Simulation summary

| formula | symmetry | case | method | calculated E_g [eV] |
|---|---|---|---|---|
| ordered Sc2LiAl1.5Ga0.5 | Amm2 | - | HSE06 | 0.00 |
| ZnCaO2 | P3121 | (10-10) surface plane, 11.0 Å slab | HISS | 4.46 |
| Zn6Pd5 | C2/m | - | HSE06 | 0.00 |
| Zn3NiZr2 | - | (10-10)-cut slab, thickness ≈ 9 Å, indices referred to the ordered cell, Ag substituted for the outermost Zn | BEEF-vdW | 0.00 |